DFT results

PBE+D3(BJ) gives a sheet of NbW2S5Se (Cm) (1 layer) a cleaving energy of 0.60 J m-2.
GGA-PBEsol gives a chlorine atom occupying a sulfur lattice site in Zr2CS MAX phase (12.5% Cl) a near-Fermi-level density of states (DOS, window half-width ≈ 0.4 eV) of 0.247 states/eV per atom.